First-principles data

## AlIn3N3P (P3m1, No. 156), (11-20) slab, 5.3 Å film
HSE12 results
calculated band gap Eg: 1.66 eV

## Sn2Al3CoY3 (P-62m, No. 189), (10-10) slab, 6.2 Å film
rMS-RPBEl results
remark: doubtful
N(E) within ~0.2 eV of EF: 0.695 states/eV per atom

## FeCoPt2 (Cm), (010) surface, 4.0 Å film
SevenNet-l3i5 (machine-learned potential) results
specific surface energy: 1.91 J/m²

## Ca6Zn5Sn (Immm), neutral C interstitial, 24-atom cell
PBEsol results
N(E) within ~0.4 eV of EF: 0.514 states/eV per atom

## V3Cu (Cmmm)
r2SCAN+D3(BJ) results
volume: 12.5 A^3/atom

## CaLa2CSn (P4/mmm, No. 123), V_{Sn}^0, 30-atom cell
r2SCAN results
mean outward NN displacement Δr around the defect: 0.082 angstrom
displacement d_max of the most displaced host atom: 0.211 angstrom

## Au4Ag3 (Immm), (110) surface, 11.7 Å film
LDA results
N(E) within ~0.2 eV of EF: 0.283 states/eV per atom

## W4NbTa2 (Cm, No. 8), Nb_{Ta}^0 (14-fold site), 28-atom cell
OFR2 results
N(E) within ~0.4 eV of EF: 0.667 states/eV per atom